Simulation summary

At the r2SCAN+rVV10 level, a single Rh adatom on W(110)-(2×1)-O with 0.5 ML of O in threefold hollow sites (remark: this method missed its lab check on metal adatoms; one such structure, met by chance) shows an adsorption energy of the atom from vacuum, after it has incorporated into or reconstructed the surface of -5.444 eV.
According to r2SCAN+rVV10, a single Ru adatom on Cu(100) covered by one pseudomorphic Pd layer (remark: this method missed its lab check on metal adatoms; the added element's arrangement is assumed; one such structure, met by chance) has an adsorption energy of the atom from vacuum, after it has incorporated into or reconstructed the surface of -4.914 eV.
According to DFT (PBEsol), a single Ru adatom at the triangular-microfacet B-type step edge of Ru(0001), Bi-substituted at every third edge site (remark: the same calculation in r2SCAN+rVV10 missed its lab check on metal adatoms; functionals disagree on its spin; the added element's arrangement is assumed; one such structure, met by chance) has an adsorption energy of the atom from vacuum, after it has incorporated into or reconstructed the surface of -7.685 eV.
At the RPBE level, a single ruthenium adatom on Co(0001) whose surface layer is a quarter Bi (remark: the same calculation in r2SCAN+rVV10 missed its lab check on metal adatoms; the added element's arrangement is assumed; one such structure, met by chance) shows an adsorption energy of the atom from vacuum, after it has incorporated into or reconstructed the surface of -5.681 eV.
At the r2SCAN+rVV10 level, an isolated Mo adatom at an Zn-alloyed close-packed step edge on Mo(110) (Zn in alternate edge sites) (remark: this method missed its lab check on metal adatoms; the slab's magnetism may be an artefact; the added element's arrangement is assumed; one such structure, met by chance) shows an adsorption energy of the atom from vacuum, after it has incorporated into or reconstructed the surface of -5.857 eV.